{"compound": "H-type La₂Si₂O₇", "system": "under uniaxial strain of -1.6% in the [010] direction", "method": "PBEsol", "strain energy E_s [meV/atom]": 1.579, "σ_uniaxial (tensile > 0) [GPa]": -2.487}
{"compound": "Ru2NiSn", "space_group": "P4/mmm", "method": "r²SCAN", "volume [Å^3/atom]": 14.3}
{"compound": "LaCoRhPt₃", "space_group": "Imma, no. 74", "method": "r2SCAN+rVV10", "remark": "not the ground state", "average DOS within approximately ±0.4 eV of the Fermi level [states/eV per atom]": 0.759, "spin polarization near the Fermi level [%]": -18.68, "highest spin magnetic moment among all atomic sites [Bohr magnetons]": 2.172}
{"compound": "tetragonal LiYO2", "space_group": "I41/amd", "method": "r²SCAN", "formation energy per atom [eV/atom]": -3.21}